Computed values

Crystal & Space group & Theory & Incompressibility [GPa] \\
\hline
RuIr$_{2}$NiSi$_{8}$ & Cm, No. 8 & PET-OMat-S (machine-learned potential) & 168 \\